{"formula": "monolayer of SnS-type Pb₂STe whose upper sublayer holds Pb and S and whose lower sublayer holds Pb and Te", "case": "polar distortion along the in-plane diagonal, lattice fully optimized", "xc": "LDA", "remark": "not checked against measurements", "relative energy (polar phase set to zero) [meV per 4-atom cell]": 7.21}
{"formula": "SnS-type GeSe monolayer", "case": "at +2% strain along the zigzag axis with the other axis held, in a form that is relaxed from a start with the two planes slid opposite ways, and the metals close together between the chalcogens, on the polar form's lattice", "xc": "r²SCAN", "remark": "not checked against measurements", "relative energy (polar phase set to zero) [meV per 4-atom cell]": -41.51}
{"formula": "monolayer of SnS-type Sn₂SSe whose upper sublayer holds Sn and S and whose lower sublayer holds Sn and Se", "case": "undistorted form, cell fixed to the polar phase", "xc": "r2SCAN+rVV10", "remark": "not checked against measurements", "relative energy (polar phase set to zero) [meV per 4-atom cell]": 139.88}
{"formula": "SnS-type GeTe monolayer", "case": "undistorted form, cell fixed to the polar phase", "xc": "r²SCAN", "remark": "not checked against measurements; the gap closes, so it's sensitive to the k-mesh", "relative energy (polar phase set to zero) [meV per 4-atom cell]": 178.79}